Calculated properties

At the MACE-MPA-0 (machine-learned potential) level, Hf2Zr4C3N3 in C2/m shows a heat of formation of -1.28 eV atom⁻¹. At the PBEsol level, InGaPSb in Pm shows a heat of formation of -0.12 eV atom⁻¹.